DFT results

At the HSE level, CdMgSe2 [P-4m2] shows a calculated smallest direct gap of 2.50 eV and a calculated E_g^SOC of 2.37 eV.
At the revTPSS level, ditungsten carbide [P4/nmm] shows a volume of 12.1 Å3/atom.
At the HSE level, TaAlSrO5 [C2/c] (remark: without LO-TO splitting) shows a highest-frequency Γ mode without LO–TO splitting of 948 cm⁻¹.
According to the study of a defect in DD-RSH-CAM (on r2SCAN+rVV10's structures), interstitial H in ZnSiO3 [Pnma] has an interstitial H donor level below the CBM (DD-RSH-CAM) of 1.76 eV, a defect acceptor ionization energy E_A − E_V from DD-RSH-CAM of 5.53 eV and a deepest defect level from the nearest band edge (DD-RSH-CAM) of 1.76 eV.
According to r²SCAN, SnIrPa [F-43m] has a volume of 23.9 Å3/atom.
At the r²SCAN level, perovskite YTiO3 [Pnma] shows a modulus of rigidity of 84 GPa and a Young's modulus of elasticity of 219 GPa.
According to r2SCAN+rVV10, RhLa5Te4 [P-42m] has a bulk elastic modulus of 57 GPa.
According to HSE, Mo7MnCa2Sr5NaO32 [P-4] has a calculated E_g^SOC of 2.40 eV.